{"formula": "Cu(111) on AlF3(01−12) (rhombohedral trifluoride structure)", "xc": "r²SCAN+rVV10 with HSE06 band edges", "ΦBn [eV]": 2.08}
{"formula": "Ta0.6La0.4O2.1 on Si", "xc": "r²SCAN with hybrid band edges", "remark": "a learned potential made the glass; this method failed its lab check", "electron barrier from Si into Ta0.6La0.4O2.1 [eV]": 1.12, "hole barrier from Si into Ta0.6La0.4O2.1 [eV]": 3.628}
{"formula": "Pm-3m RuAl(110) on P-4m2 InGaAs2(100) [zincblende (110)]", "xc": "r²SCAN+rVV10 with HSE06 band edges", "remark": "this method failed a lab check: a barrier's change between two metals on one substrate", "ΦBn [eV]": -0.07, "ΦBp [eV]": 0.63}
{"formula": "Rh(111)/antifluorite-structured Li2O(111)", "xc": "r²SCAN+rVV10 with HSE06 band edges", "ΦBn [eV]": 5.02}
{"formula": "film of Ru2Si on AlP(110)", "xc": "r²SCAN with HSE06 band edges", "remark": "this method failed a lab check: a barrier's change between two contacts on one III–V crystal; this method failed a lab check: a barrier's change between two nitrides or other such compounds on Si or Ge", "ΦBn [eV]": 0.53, "ΦBp [eV]": 1.72}
{"formula": "SrSiO3(11-1) contacted by Ta(110)", "xc": "r²SCAN+rVV10 with HSE06 band edges", "remark": "this method failed a lab check: a barrier's change between two metals on one substrate", "ΦBn [eV]": 1.68, "ΦBp [eV]": 4.78}
{"formula": "P-6m2 MoP(10-10) on Pm-3m Ca3PN(110)", "xc": "r²SCAN+rVV10 with HSE06 band edges", "remark": "this method failed a lab check: a barrier's change between two metals on one substrate", "ΦBn [eV]": 1.69, "ΦBp [eV]": -0.07}
{"formula": "Fm-3m TiC(100) on P21 HfZrO4(001) [ferroelectric hafnia (100)]", "xc": "r²SCAN+rVV10 with HSE06 band edges", "remark": "this method failed a lab check: a barrier's change between two metals on one substrate", "ΦBn [eV]": 2.59, "ΦBp [eV]": 3.13}